Simulation summary

Compound & Symmetry & Theory & Remark & Energy of mixing from Bi2TeO6 and Bi2SO6 in the Ccce structure [meV/atom] \\
\hline
Bi4TeSO12 & C222, no. 21 & r2SCAN+D3(BJ)-ATM & doubtful: the cell and its end members may not have kept one structure & 25.44 \\